DFT results

According to PET-MAD-S 1.6 (machine-learned potential), Zn2SnSiO6 [R3] (-1.2% biaxial strain in the (0001) plane) has a mean atomic volume of 10.0 Å³/atom.
According to GGA-PBEsol, lithium titanium silicate [P4/nmm] has a calculated smallest direct gap of 3.666 eV.
At the r²SCAN level, a sheet of MoTe2 (+1.5% biaxial strain in its plane) shows a work function φ of 4.81 eV.
According to GGA-PBEsol, the Cu-Au-In compound Cu2AuIn2 [P3m1] has a density of 10.57 g/cm3, an avg. NN distance rNN of 2.584 angstrom, a lattice parameter along the a axis of 4.364 angstrom, a unit-cell parameter c of 5.275 angstrom and a mean Cu-site bond distance (CN = 11) of 2.750 angstrom.
According to MACE-MPA-0 (machine-learned potential), Cd2ZrHfO6 (cadmium zirconium hafnium oxide) [P4/mmm] has an enthalpy of formation of -2.33 eV per atom.
At the GGA-PBEsol level, Pb2Sn2S3Se [Pm] shows a lattice parameter along the a axis of 7.192 angstrom, a b of 4.151 angstrom, a unit-cell parameter c of 7.202 angstrom, a density of 6.777 g/cm3, an avg. NN distance rNN of 2.870 angstrom and an angle β between the conventional lattice vectors a and c of 109.5 degrees.
According to rev-vdW-DF2, WO2F2 [Pmc21] (+2% biaxial strain in the (100) plane, other dimensions held) (remark: doubtful) has a reciprocal of the direction-averaged inverse hole effective mass of 1.905 m_0.
At the r²SCAN level, TaVO5 (tantalum vanadium oxide) [Pm] shows a calculated smallest direct gap of 1.597 eV.